Calculations on TmYO₂(OH)₂ (Pm) with DFT-r2SCAN yield a ΔE(VB1–VB2) of 0.38 eV.

Calculations on Ag₂MgScF₇ (Imm2) with DFT-r2SCAN yield a ΔE(VB1–VB2) of 0.00 eV.